We ran r²SCAN+D4 on intermetallic LiBi [P4/mmm] and found that its net moment is 0.0 μB/atom. We ran r²SCAN+rVV10 on Ni2SnF6 [P-31m] and found that its largest atomic moment is 1.71 μB, its magnetisation is 0.00 T and its lead of parallel spins over the best other order is -1 meV per magnetic atom. When intermetallic Y₃Al [Pm3̄m] is calculated with r2SCAN, the density is 4.43 g/cm³, the cohesive energy is 4.18 eV/atom and the states at Fermi level is 0.786 per eV per atom. When TiSb₂S₅ [P2] is calculated with HSE06, the computed least direct gap is 1.86 eV. When NaLiAuBi [Amm2] is calculated with PBE, the energy of formation is -0.4 eV/atom. When Ca₂NiO₂Br₂ [I4/mmm] is calculated with r²SCAN+rVV10, the computed least direct gap is 1.14 eV. When Na₂GeN₂ [C2/c] is calculated with r²SCAN+rVV10, the bulk modulus is 74 GPa. When Tl2Zr5Se8Br6 [P-3] is calculated with HSE06, the computed band gap is 1.1 eV. We ran r²SCAN+rVV10 on CsBiP₂S₆ [Pc] and found that its energy of formation is -0.6 eV/atom. When EuRhAs [P63/mmc] is calculated with r2SCAN, the energy of formation is -1.0 eV/atom. We ran PBEsol on the strontium lanthanum vanadium oxide SrLaVO₄ [I4mm] and found that its volume is 13 Å³/atom. When β-PbO2 [P42/mnm] is calculated with HSE06, the energy of formation is -0.7 eV/atom. Experiment gives it a formation enthalpy of -277 kJ/mol (tetragonal). When intermetallic ScCoInAl₄ [P4/mmm] is calculated with r2SCAN, the density is 4.60 g/cm³, the energy above competing phases is 32 meV/atom, the cohesive energy is 4.07 eV/atom and the states at Fermi level is 0.28 per eV per atom. We ran r2SCAN on the magnesium manganese nitride Mg₂MnN₂ [I4/mmm] and found that its energy of formation is -0.7 eV/atom. We ran r2SCAN on CuAlTe2 [I-42d] and found that its density is 5.24 g/cm³, its energy above competing phases is -35 meV/atom and its cohesive energy is 3.43 eV/atom. In the lab, it shows a density of 5.5 g/cm³ (chalcopyrite). When Co₃(BO₃)₂ [I4̄3m] is calculated with r²SCAN+U, the energy of formation is -1.8 eV/atom. When famatinite (Cu₃SbS₄) is calculated with r2SCAN, the shear modulus is 30 GPa and the Young's modulus is 80 GPa. We ran PBEsol on ZrCuSi2 [P4/nmm] (compare: mixture) and found that its volume in PBEsol is 15.12 Å³ per atom and its formation energy in PBEsol is -0.616 eV per atom. We ran r2SCAN on Y2NiRh [Fm-3m] and found that its bulk modulus is 103 GPa. We ran HSE06 on TiRuS2I2 [Imm2] and found that its computed band gap is 1.4 eV. We ran r²SCAN+D4 on As2F8 [P1] and found that its density is 3.47 g/cm³. When NaCl [R3m] is calculated with r2SCAN, the net moment is 0.0 μB/atom. When BiMoI4Br2 [C2] is calculated with r²SCAN+rVV10, the net moment is 0.0 μB/atom. When the thallium iron fluoride TlFeF₄ [P4/mbm] is calculated with r²SCAN+U+rVV10, the net moment is 0.0 μB/atom.